{"compound": "L12 AuPd₃", "method": "DFT (PBEsol)", "average DOS within approximately ±0.2 eV of the Fermi level [states/eV per atom]": 1.311}